Ag1 Mg2 Sc2(001) in I4/mmm / r2SCAN meta-GGA / vacuum work function 3.2 eV
Fe1 Hf3 N1(011) in Cmcm / r2SCAN meta-GGA / vacuum work function 3.8 eV